## amorphous oxide with a metal composition of In:Ga:Zn = 2:1:1, O atom (bonded to 1 In, 1 Ga and 1 Zn; 3.42 Å from the defect) at interstitial H (charge -1; as a hydroxyl; nearest metals Zn at 2.1 Å, Zn at 2.3 Å, Ga at 2.3 Å, In at 2.7 Å and In at 3.0 Å)
LAK on r²SCAN geometries results
remark: such values missed their lab check; a learned potential made the glass; it may ionize in a larger cell; metals trap two of the electrons, and in HSE06 such forms are almost never as stable as charge +1
nuclear quadrupole coupling constant C_Q of ¹⁷O: 4.04 MHz

## fluorine substituting for oxygen in amorphous InGaZnO₄, at an O site originally bonded to Ga at 1.85 Å, Ga at 1.86 Å, Zn at 2.11 Å, Fermi level at the conduction band minimum, against ½F2 and ½O2
HSE06 (relaxed in HSE06) results
remark: a learned potential made the glass; not checked against measurements; one site in one model; includes a lasting rearrangement of the glass
defect formation energy E^f[X^q] for q = -1: -1.10 eV

## amorphous In-Ga-Zn oxide (In:Ga:Zn = 1:3:6), O atom (neighbours Ga at 1.82 Å (which has 4 O), Ga at 1.87 Å (4 O), Zn at 2.01 Å (4 O); 2.41 Å from the defect) at interstitial H (charge -1; as H on metal; nearest metals Ga at 1.7 Å, Zn at 1.8 Å, Ga at 2.2 Å, Ga at 2.6 Å and In at 3.5 Å)
r²SCAN results
remark: not checked against measurements; a learned potential made the glass; usually not the lowest form at this charge; without the cell's charged background, about 0.2 eV higher per unit of positive charge; with the core hole its sign may differ
initial-state chemical shift of the O 1s binding energy from its mean in the defect-free film: 0.02 eV
change in the atom's initial-state O 1s binding energy on introducing the defect: -0.43 eV

## orthorhombic HfO₂(100)/amorphous SiO₂ stack, O atom (bonded to 2 Si at 1.60 to 1.61 Å with an angle of 151°; 5.5 Å from the defect's centre; 3.6 Å into the amorphous SiO2 from the interface) at interstitial O (charge 0; 6.2 Å into the amorphous SiO2 from the interface) in a stack
PBEsol ΔSCF on HSE06 geometries results
remark: atoms' shifts narrowly missed their lab check; one small model of the interface; includes this model's interface dipole
core-level O 1s binding-energy shift (relative to the mean line inside the orthorhombic HfO2 without the defect): 1.89 eV
initial-state part of the O 1s shift (relative to the mean line inside the orthorhombic HfO2 without the defect): 0.18 eV
final-state contribution to the O 1s core-level shift relative to the average line inside defect-free orthorhombic HfO₂: 1.71 eV

## gas-phase negative ion formation via e⁻ + AsO₂H → As(O)H + O⁻
CCSD(T)//ωB97X-D3(BJ) results
remark: not checked against measurements
thermochemical reaction threshold ΔE(0 K): 2.27 eV

## gas-phase reaction RuO → Ru + O
ωB97M-V//PBE0-D3(BJ) results
remark: not checked against measurements; spin-orbit coupling is treated only roughly
bond dissociation energy at 298 K (as an enthalpy): 448.6 kJ/mol
Gibbs free energy of reaction at 298 K and 1 bar: 416 kJ/mol
Gibbs free energy of reaction at 500 K and 1 bar: 393 kJ/mol
Gibbs free energy of reaction at 700 K and 1 bar: 370 kJ/mol

## α-quartz SiO₂(0001) slab at a geminal hydroxyl coverage of 9.7 OH/nm², etch step (*O)2SiF2 + FNO(g) → (*O)SiF3 + *ONO (FNO breaking the Si-O back bond), 1.44 nm² cell
transition-state theory on RPBE//r²SCAN+rVV10 results
remark: r2SCAN+rVV10 missed its lab check on barriers; a lower path may exist
log10 reaction rate (s⁻¹ per free site, from gas, 1 Torr, 25 °C): -26.2
log10 reaction rate (s⁻¹ per free site, from gas, 1 Torr, 250 °C): -14.8
log10 reaction rate (s⁻¹ per free site, from gas, 1 Torr, 600 °C): -8.6

## gas-phase ion-pair formation e⁻ + SiH2(nPr) → SiH2⁻ + nPr⁺ (rearranged) + e⁻
PBE0-D3(BJ)//ωB97X-D3(BJ) results
remark: not checked against measurements
thermochemical reaction threshold ΔE(0 K): 8.71 eV

## initially clean amorphous HfO₂ after adsorption of 5.0 HCl/nm², removal of one surface atom as HfCl4(g), 1.20 nm² cell
r²SCAN+rVV10 results
remark: not checked against measurements; a rebuilt layer, which a real surface needn't reach; an upper bound; one patch of a glass that a learned potential made
E_rem, lowest value among the sites found, any ligands sourced from the surface: 4.88 eV

## gas-phase ion-pair formation e⁻ + EtSH → C2H5⁺ + SH⁻ + e⁻, parent molecule: ethanethiol
CCSD(T)//ωB97X-D3(BJ) results
remark: not checked against measurements
thermochemical reaction threshold ΔE(0 K): 8.94 eV

## copper in Fm-3m, #225, substitutional Nb (Cu site) at the 1/2⟨110⟩ dislocation of edge character, Burgers vector 1/2⟨110⟩, line along ⟨112⟩, glide plane (111), one defect per 8.7 Å of line
GGA-PBEsol results
remark: the same calculation in r2SCAN missed its lab check
defect–dislocation binding energy, positive for attraction: 0.34 eV

## gaseous TiF4(NHMe2), name: (dimethylamine)tetrafluorotitanium
binary-encounter-Bethe (BEB) theory on Hartree-Fock orbitals with an ωB97M-V threshold results
remark: not checked against measurements; Hartree-Fock's electronic state may differ from DFT's
electron-impact ionisation rate coefficient for Maxwellian electrons at kT = 2 eV: 6.6e-17 m³/s
electron-impact ionisation rate coefficient for Maxwellian electrons at kT = 3 eV: 8.1e-16 m³/s
electron-impact ionisation rate coefficient for Maxwellian electrons at kT = 5 eV: 8e-15 m³/s
electron-impact ionisation rate coefficient for Maxwellian electrons at kT = 10 eV: 6e-14 m³/s

## YAl3N4 in Cm, Ga on Al's site, an ordered alloy, on the 2a site with 4 N neighbours at a mean 1.96 Å
r²SCAN with HSE06 band edges results
remark: a lower state may be missing
single stable charge state of the dopant: 0.00 e

## non-crystalline Al₂O₃ with 7.2 surface OH groups per square nanometer, reaction O-[C4H12NSi]* + AlMe3 → O-AlMe2* + [C4H12NSi]Me (AlMe3 = trimethylaluminium) at a full inhibitor layer of bis(dimethylamino)dimethylsilane (bound by SiMe2(NMe2)2 + H* → SiC4H12N* + C2H7N; 1.8 per nm²), less one molecule per cell,, 1.11 nm² cell, gas at 10 Pa
transition-state theory on HSE06-D3(BJ)//r²SCAN+rVV10 results
remark: not checked against measurements; from a constrained structure, not a true saddle; one patch of a glass that a learned potential made; other bonds change too; the slab has a lower form; with estimated vibrations
log10(k/s⁻¹) from the adsorbed state at 250 °C: -0.5

## alpha-TiCr₂, r2SCAN structure
HSE06 + Boltzmann transport with a constant mean free path results
remark: the same calculation in r2SCAN missed its lab check; the mean Hall coefficient's sign depends on the scattering that is assumed
weak-field ordinary Hall coefficient at 295 K: -2.15 ×10⁻¹⁰ m³/C

## single interstitial W atom in a-WSi₂, relaxed from the largest voids, mean over sites
r²SCAN results
remark: this method missed its lab check; a learned potential made the glass; the glass settled further at some sites; single hops understate the barrier to diffusion
activation energy of the lowest-barrier elementary jump: 1.26 eV
solution energy at the saddle point of the lowest-barrier hop, relative to bulk W: 1.45 eV

## (2×2)-O/Ru(0001) (0.25 ML, hcp hollow), surface Ru atom (bonded to H and 9 Ru; 1.2 Å below the adsorbate-free surface's top heavy atom) beside the adsorbed product of the step ZnEt2 → ZnEt* + Et*, coverage 0.99 per nm²
PBEsol ΔSCF on r²SCAN+rVV10 geometries results
remark: its lab check passed, but had no case like this; the product may have lower forms
Ru 3d5/2 binding energy (referenced to the Fermi level, calibrated to one measured line): 279.60 eV
ΔBE(Ru 3d5/2) vs. the substrate peak: -0.39 eV

## protolysis reaction NbF₅(g) + (CH₃)₂NNH₂(g) → Nb(CH₃N(CH₃)NH)F₄(g) + HF(g)
transition-state theory with Eckart tunneling on ωB97M-V//ωB97X-D3(BJ) results
remark: this method missed its lab check on rates; the pair may be trapped as a complex
log₁₀ of the rate coefficient in cm³ molecule⁻¹ s⁻¹ at 100 °C in the high-pressure limit: -15.6
log₁₀ of the rate coefficient in cm³ molecule⁻¹ s⁻¹ at 200 °C in the high-pressure limit: -15.5
log₁₀ of the rate coefficient in cm³ molecule⁻¹ s⁻¹ at 300 °C in the high-pressure limit: -15.4
log₁₀ of the rate coefficient in cm³ molecule⁻¹ s⁻¹ at 400 °C in the high-pressure limit: -15.3

## SiMe3(NMe2) adsorbed on amorphous Si3N4 with 4.3 NH2 and 4.3 NH per nm², coverage 0.86 per nm², intact
rev-vdW-DF2//r²SCAN+rVV10 results
remark: not checked against measurements; one small patch, and a learned potential made the glass; the surface is metastable, as it has a lower form
energy of adsorption, negative when adsorption is favorable: -0.64 eV

## tetragonal (P42/nmc) Hf0.5Zr0.5O2 with S on 3.12% of the anion sites, stress-free, one quasi-random Hf16Zr16O62S2 cell
r²SCAN+rVV10 results
remark: not checked against measurements; the tetragonal cell is distorted, and is tetragonal only on average
minimum pseudocubic lattice parameter: 5.107 Å
length of the middle pseudocubic axis: 5.126 Å
longest pseudocubic axis: 5.250 Å

## hexagonal germanium(IV) oxide, Al_Ge, in its lowest form at each charge
HSE results
remark: the supercell may bias an open shell's anisotropy; not checked against measurements
ε(+1/0) − E_VBM at ΔV/V = -1.5% (hydrostatic): 0.533 eV
ε(+1/0) − E_VBM at ΔV/V = +1.5% (hydrostatic): 0.534 eV
Fermi level above EV at which the stable charge state changes between +1 and 0, with -2% biaxial strain in the (001) plane: 0.543 eV
Fermi level above EV at which the stable charge state changes between +1 and 0, with +2% biaxial strain in the (001) plane: 0.521 eV
CTL (+1/0) from the valence band edge at -1% strain, [100] uniaxial loading, most favourable orientation: 0.531 eV
CTL (+1/0) from the valence band edge at +1% strain, [100] uniaxial loading, most favourable orientation: 0.526 eV

## rs-Al₀.₈₃Sc₀.₁₇N with 33.3 cation% Ga, stress-free, one quasi-random Al24Ga16Sc8N48 cell
LDA results
remark: the same calculation in HSE06 missed its lab check
calculated energy band gap (counting any defect levels): 2.35 eV

## cobalt disilicide in Fm-3m, #225, fluorite-type structure, under a constant hydrostatic tension of 2 GPa, in tension along [100], other stresses relaxed, stress and strain counted from the hydrostatic state
r²SCAN results
remark: run without spin, though a magnetic state lies lower at the highest stress; past the first instability in r2SCAN
shortest Si–Si bond length at peak stress among bonds present in the unstrained crystal: 2.41 Å
maximum Si-Si distance at maximum stress among pairs that are neighbors at zero strain: 4.13 Å
minimum Co–Si distance at maximum stress among atoms that are neighbors in the unstrained crystal: 2.68 Å
length of the longest original Co–Si bond at the stress maximum: 2.68 Å

## Mg + As system (two neutral atoms in free space), lowest electronic state found
scalar-relativistic r²SCAN results
highest occupied one-electron energy level at an internuclear separation of 0.5 Å: -4.58 eV
highest occupied one-electron energy level at an internuclear separation of 0.6 Å: -6.42 eV
highest occupied one-electron energy level at an internuclear separation of 0.7 Å: -6.04 eV
highest occupied one-electron energy level at an internuclear separation of 0.8 Å: -6.06 eV
highest occupied one-electron energy level at an internuclear separation of 0.9 Å: -6.07 eV
highest occupied one-electron energy level at an internuclear separation of 1 Å: -6.05 eV